Simulation summary

compound	system	functional	remark	electronic reaction energy ΔEr [eV]	reaction Gibbs energy at 200 °C with all gaseous species at partial pressures of 1 bar [eV]	reaction Gibbs energy at 300 °C with all gaseous species at partial pressures of 1 bar [eV]	reaction Gibbs energy at 400 °C with all gaseous species at partial pressures of 1 bar [eV]
reaction 10 Ti(CH3)Cl3(g) + Si2Cl6(g) + 5 H2(g) → TiSi2(s) + 9 TiCl4(g) + 10 CH4(g)	-	rev-vdW-DF2	this method missed its lab check, putting depositions too far uphill	-11.22	-10.93	-11.06	-11.14
the reaction NiCp2(g) → Ni(s) + 5 C2H2(g)	-	RPBE//rev-vdW-DF2	this method missed its lab check, putting depositions too far uphill	8.73	5.10	4.43	3.76
WCl₆/CH₃CH₂OH process for W, WCl₆(g) + 3 CH₃CH₂OH(g) → W(s) + 3 CH₃CHO(g) + 6 HCl(g)	-	optB88-vdW//rev-vdW-DF2	this method missed its lab check, putting depositions too far uphill	4.20	-0.10	-0.83	-1.56
reaction Ti(N(CH3)2)4(g) + 3/2 SiH3Cl(g) → TiSi(s) + 1/2 SiHCl3(g) + 4 CH3NCH2(g) + 4 H2(g)	-	r2SCAN+rVV10//rev-vdW-DF2	this method missed its lab check, putting depositions too far uphill	5.37	0.87	0.09	-0.70
formation of Ru(s), O₂(g) and 4 HCl(g) from RuCl₄(g) and 2 H₂O(g)	-	optB88-vdW//rev-vdW-DF2	this method missed its lab check, putting depositions too far uphill	3.14	1.65	1.42	1.18
the reaction Co(tmeda)Cl2(g) + 2/7 (CH3)2NNH2(g) → Co(s) + 6/7 tmeda(g) + 1/7 CH3N(CH3)CHCHN(CH3)CH3(g) + 4/7 HCN(g) + 2 HCl(g)	tmeda: tetramethylethylenediamine	rev-vdW-DF2	this method missed its lab check, putting depositions too far uphill	1.61	-0.27	-0.59	-0.91